r2SCAN+D3(BJ)-ATM predicts that WAg2Cu (Pmmm) has an enthalpy of formation of 0.65 eV per atom. rVV10 gives BiSbS2F2 (Pmn21) an enthalpy of formation of -1.35 eV per atom. MS0 gives NaAg2Cl3 (I4/mmm) an enthalpy of formation of -0.94 eV per atom. DFT-r2SCAN gives Cd4SSe2Te (Pmm2) an enthalpy of formation of -0.71 eV per atom. DFT-r2SCAN gives Ca2Pb3Bi2O2 (P-4m2) an enthalpy of formation of -1.03 eV per atom. SevenNet-0 (machine-learned potential) gives AcAg2BSe4 (I222) an enthalpy of formation of -0.72 eV per atom. DFT-HSE06 gives Rh2PdSn (I4/mmm) (remark: doubtful: it includes the strain energy of another functional's geometry) an enthalpy of formation of -0.43 eV per atom. DFT (LDA) gives GaAl2PAs2 (I-4m2) an enthalpy of formation of -0.46 eV per atom.